Calculated properties

Within CCSD(T) with measured sublimation enthalpies and rev-vdW-DF2's formation energy of the solid, the reaction 3 Cu(P(CH3)3)Cp(g) + 3/2 [Al(CH3)2Cl]2(g) → Cu3Al(s) + Al(CH3)2Cp(g) + AlCl3(g) + 2 CpH(g) + 3 P(CH3)3(g) + 2 C2H4(g) + H2(g) is found to have a reaction enthalpy at 298 K of 4.14 eV.
Within DD-PBE0 + transition-state theory with r²SCAN prefactors, interstitial H in amorphous In-Sn-Zn oxide (In:Sn:Zn = 4:1:1) (150-atom sample no. 1) (remark: a learned potential made the glass; the activation energy is too high, to judge by measurements on In-Ga-Zn oxides) is found to have an activation energy of the defect's diffusivity (charge +1, 100 to 400 °C) of 1.11 eV and a log10 of the diffusivity's Arrhenius prefactor in cm²/s (charge +1, 100 to 400 °C) of -1.2.
Within r²SCAN+rVV10, B/Au(100) (single adatom) (remark: not checked against measurements) is found to have an adsorption energy from the free atom (negative if bound) of -5.483 eV.
The reaction Ti* + F* + Ga(NMe2)3(g) → Ti(NMe2)* + GaF(NMe2)2(g) at a top Ti atom (originally bonded to 4 O and 2 F) on fluorinated anatase TiO2(101) (10.3 F nm⁻²) (1.16 nm² supercell) was studied in RPBE//r²SCAN+rVV10 (remark: not checked against measurements), where its reaction energy of the ligand's uptake equals -0.10 eV.
Cr in an interstitial position in zinc-blende Si0.5Ge0.5 (an ordered alloy, charge +1, spin 5/2, about Td symmetry, nucleus: Si with 4 Ge at 2.40 Å, 6.07 Å from the atom with the most spin, mean of 12 alike) was studied in r²SCAN on HSE06 geometries (remark: the isotropic part lacks core polarization), where its isotropic ²⁹Si hyperfine coupling a equals -1.40 MHz and its axial ²⁹Si hyperfine coupling b (A∥ = a + 2b) equals -0.15 MHz.
Within harmonic transition-state theory on optB88-vdW//rev-vdW-DF2, the reaction AlH3(N(CH3)3)* → AlH2(N(CH3)3)* + H* on Al/Ir-terminated IrAl(110) precovered with 2.9 PF3 per nm² (supercell area of 1.02 nm²) (remark: the same calculation in rev-vdW-DF2 missed its lab check on clean surfaces' barriers; may be too fast, as any rise to the separated fragments isn't counted) is found to have a log10 of the reaction probability per collision from the gas (300 °C, if the layer doesn't block it) of 0.0.
the gas-phase abstraction pathway from Al(C2H5)3 + O to Al(CH3CH)(C2H5)2 + OH was studied in transition-state theory with Eckart tunneling on ωB97M-V//ωB97X-D3(BJ) (remark: in ωB97M-V at 300 °C it's limited by collisions, so only an upper bound; overstated, as the saddle lies below the reactants; the pair may be trapped as a complex), where its log10 of the rate constant in cm³ molecule⁻¹ s⁻¹ (100 °C, high-pressure limit) equals -9.2, its log10 of the rate constant in cm³ molecule⁻¹ s⁻¹ (200 °C, high-pressure limit) equals -9.2, its log10 of the rate constant in cm³ molecule⁻¹ s⁻¹ (300 °C, high-pressure limit) equals -9.1 and its log10 of the rate constant in cm³ molecule⁻¹ s⁻¹ (400 °C, high-pressure limit) equals -9.1.
Within DD-r²SCAN, Sr on La's site next to Sr on La's site in rhombohedral LaAlO3 in R-3c (in its lowest form at each charge) (remark: rough, as the host's stress is far from linear; the pair may not be bound; not checked against measurements) is found to have a relaxation volume (charge -2, Fermi level at the valence band top) of 0.8 Å³, a relaxation volume (charge -2, Fermi level at the conduction band bottom) of 3.5 Å³, a slope of the formation energy with tensile biaxial strain in the (001) plane (charge -2, Fermi level at the valence band top) of 18 meV/%, a slope of the formation energy with tensile strain under uniaxial stress along [100] (charge -2, Fermi level at the valence band top, minimum over orientations) of -8 meV/% and a slope of the formation energy with tensile strain under uniaxial stress along [100] (charge -2, Fermi level at the valence band top, maximum over orientations) of 14 meV/%.